DFT results

Cs2Pt3S4 (Fmmm) / DFT (PBEsol) / compression modulus: 25 GPa
Fe3PtPdNi7 (Pmm2), neutral Pd-on-Fe antisite (next to 10 Ni and 2 Pt), 48-atom cell, from the pure elements / r2SCAN+rVV10 (remark: doubtful: it includes the strain energy of another functional's geometry) / ΔE_f: 0.7 eV
Co2Pt2NiAl (P4mm) / PET-OMat-S (machine-learned potential) / compression modulus: 172 GPa
trigonal Mo₃S₅Se (P3m1), neutral molybdenum antisite on the sulfur site (site 3 of 5), simulation box of 36 atoms / TM / total spin moment per cell: 2 μ_B / maximum site-projected spin moment: 1.734 μ_B
ZnGa2GeO6 (P-3m1), neutral O vacancy (next to 3 Ga), 40-atom cell, from the pure elements / MACE-MPA-0 (machine-learned potential) / ΔE_f: 4.2 eV
ordered PtS₀.₅Se₀.₇₅Te₀.₇₅, bismuth at the tellurium position (site 1 of 3) in a sheet, 1 out of 6 / SCAN+rVV10 (remark: doubtful) / E_vac − E_F: 4.6 eV
monoclinic Ba₂GeO₂S₂ (P2₁/m) / r2SCAN meta-GGA / mean atomic volume: 23 Å3/atom
tetragonal Ta₂VCr (P4/mmm) / AM05 / DOS within ~0.4 eV of E_F: 1.331 states/eV per atom
monoclinic Ga₆As₅Sb (Pm), neutral vacancy on the gallium sublattice (site 6 of 6), 48 atoms per supercell, pure elements as reference / HSE06 hybrid DFT (remark: doubtful: it includes the strain energy of another functional's geometry) / ΔE_f: 3.8 eV
monoclinic MgPbSSe (P2/m) / HSE06 hybrid DFT / computed widest band gap in the vicinity of the Fermi level: 1.233 eV / computed energy separation between the highest filled and lowest empty states: 1.233 eV
orthorhombic Co₃NiCu₃ (010) surface (Imm2), slab thickness = 7.0 Å / r2SCAN meta-GGA / E_vac − E_F: 4.5 eV
tetragonal Zr₄AuAg (P4/mmm) / DFT (PBEsol) (remark: without LO-TO splitting) / maximum zone-center phonon frequency (no LO-TO splitting): 209 cm⁻¹
orthorhombic ordered AlAs₀.₈Sb₀.₂ (Imm2) / DFT (PBEsol) / Hill-averaged shear modulus G_H: 36.78 GPa / E_VRH: 93.42 GPa / ν_H: 0.270 / empirically predicted hardness H_V: 5.554 GPa / speed of sound (longitudinal, polycrystalline): 5.516 km/s / transverse acoustic velocity v_T in polycrystalline form: 3.097 km/s
orthorhombic AgCuAu₂Sn₂ (010) surface (Cmme), slab thickness = 19.9 Å / r2SCAN meta-GGA / computed bandgap: 0.0 eV
monoclinic BaV₂O₆ (C2/m) / DFT (PBEsol) / minimum distance between any two atoms: 1.624 Å
monoclinic Cu₃Ag₃Sn₂Sb₂ (Pm) / DFT (PBEsol) / mean atomic volume: 19 Å3/atom